Calculated properties

PBE0-D3(BJ) run on gas-phase reaction ZnH(NEt2) → ZnH(NHEt) + C2H4 finished: transition-state imaginary wavenumber (magnitude) = 977 cm^-1, C-H distance of the breaking bond at the TS = 1.715 angstrom, N-C distance of the breaking bond at the TS = 1.547 angstrom, N···H separation in the TS structure for the nascent bond = 1.145 angstrom
r2SCAN on r2SCAN+rVV10 geometries run on Pca2_1 HfO2 (101) slab in vacuum (8 cation layers), bulk P along [001], H2O surface density of 4 per 36 Å² on each of the two faces (remark: the same calculation in r2SCAN+rVV10 missed its lab check; includes the effect of the field from its faces' net charge; it may have no barrier to the lower form; only metastable) finished: adsorption energy per H2O relative to the bare film (negative if favorable) = -1.369 eV
LAK on r2SCAN geometries run on amorphous InGaZnO4 of low density (5.53 g/cm³), Zn atom (bonded to 4 O; 3.01 Å from the defect) at interstitial H (charge -1; as H on metal; nearest metals Zn at 1.7 Å, Zn at 1.9 Å, Zn at 2.1 Å, Ga at 2.7 Å and Zn at 2.7 Å) (remark: such values missed their lab check; a learned potential made the glass; usually not the lowest form at this charge) finished: ⁶⁷Zn quadrupolar coupling constant C_Q = 30.3 MHz
r2SCAN+rVV10 run on bare Pnma-NiSi(010) (shortest cell edge along b), surface Ni atom (bonded to 4 Si, and to I of the adsorbate; 0.1 Å above the adsorbate-free surface's top heavy atom) beside reacted SiH2I2 (split into SiH2 (on Ni and Si), I (on Ni) and I (on Si)), at a coverage of 0.89/nm² (remark: the thin slab distorts; the surface is metastable, as it has a lower form; other products may be lower) finished: min. Ni-Si bond distance = 2.22 angstrom, largest bond length d(Ni–Si) = 2.38 angstrom, interatomic distance of the Ni-I bond (substrate to adsorbate) = 2.61 angstrom
DD-PBE0 on HSE06 geometries run on alpha-Al2O3 in R-3c, rhombohedral, pair made of a N-for-O substitution and an Al-site vacancy, charge -1, spin 1/2, about C1 symmetry, nucleus: Al with 5 O at 1.82 to 2.02 Å and 1 N at 2.00 Å, 2.0 Å from the atom with the most spin (remark: the isotropic part lacks core polarization) finished: isotropic component of the aluminum-27 hyperfine interaction = -22.8 MHz, ²⁷Al anisotropic hyperfine constant b (A∥ = a + 2b) = 1.40 MHz
rev-vdW-DF2 on r2SCAN+rVV10 geometries run on single Cu atom on freestanding 1T-HfS2 monolayer with one S vacancy in the top S layer (remark: the same calculation in r2SCAN+rVV10 missed its lab check) finished: E_ads at the most favorable site, referenced to the isolated atom, positive for binding = 3.30 eV, energy at the penetration transition state, referenced to the free atom = -1.70 eV, energy at the global minimum site vs. adatom on the pristine sheet = -0.76 eV, transition-state energy for passing through the sheet, relative to an adatom on the pristine sheet = 0.83 eV
B3LYP-D4/C-PCM run on TS2 (GeCl3-OGeH3 + HF, Ge–O cleavage, GeO2 cluster model, aq.), 3 further explicit waters, etchant at 1 mol/L, associative path; at this point: Ge-O forms and H transfer finished: internuclear distance of the scissile Ge–O bond to the leaving group = 1.826 angstrom, imaginary-mode frequency νi (magnitude) = 39 cm^-1, Ge-O distance (forming bond) = 2.935 angstrom, angle of the bond being formed to the leaving-group bond = 73 °
CCSD(T)//ωB97X-D3(BJ) run on gas-phase dissociative electron attachment e⁻ + PhEt → C8H9 (SMILES C[CH]c1ccccc1) + H⁻, parent molecule: ethylbenzene (remark: not checked against measurements) finished: thermochemical threshold at 0 K = 3.02 eV
ωB97M-V//ωB97X-D3(BJ) run on vapor-phase oxidative addition (OA) step IrCl(CO)3 + H2O → IrH(OH)Cl(CO)3 (remark: this method missed its lab check on activation energies) finished: ΔH‡(298 K) relative to separated reactants on the singlet surface = 182.8 kJ mol⁻¹
r2SCAN+rVV10 run on wz-GaN:Zn,Sn with 16.7% Zn and 16.7% Sn as percentages of all cation sites, cell and ions relaxed to zero stress, one Ga32Zn8Sn8N48 SQS cell, single ferroelectric domain (remark: this method missed its lab check) finished: piezoelectric coefficient d33 = 3.9 pm/V, piezoelectric coefficient d31 = -2.0 pm/V, piezoelectric coefficient d15 = -4.2 pm/V, substrate-clamped piezoelectric response d33,f along c = 2.77 pm/V
PW6B95-D3(BJ)//ωB97X-D3(BJ) run on vapor-phase ligand metathesis of PtCl2(CO)2 with SiH2I2 giving PtClI(CO)2 and SiH2ClI (remark: not checked against measurements) finished: ΔH‡(298 K) relative to separated reactants on the singlet surface = 65.8 kJ mol⁻¹
r2SCAN+rVV10 run on H-covered Si(110), reaction SnCl4(g) + H* → SnCl3* + HCl(g) (exchange with a surface group; the two bonds swap partners) at a surface Si atom, surface cell area 1.25 nm² (remark: not checked against measurements) finished: E_ads before reaction (negative = bound) = -0.33 eV, ΔE_rxn from the separated reactants to the separated products = -0.03 eV, energy change from separated reactants to products still adsorbed on the surface = -0.30 eV, product desorption energy = 0.27 eV